DFT results

| Crystal | Space group | System | Functional | Remark | Energy of substitution [eV] |
|---|---|---|---|---|---|
| La3AgSiSe7 | P6_3 | S dopant on a Se site (site 1 of 3), 1 in 28 | GGA-PBEsol | - | -0.32 |
| Pd2Au7CuSn6 | Pm | Ag dopant on an Au site (site 6 of 7), 1 in 14 | r2SCAN meta-GGA | - | 0.07 |
| Mg2Ir5B2Ge | P4/mbm | C dopant on a B site, 1 in 8 | HSE06 hybrid DFT | doubtful: it includes the strain energy of another functional's geometry | 2.80 |
| Ni3AgIn2 | P-6m2 | Zn dopant on an In site (6-fold site), 1 in 12 | PET-OMat-S (machine-learned potential) | - | 0.30 |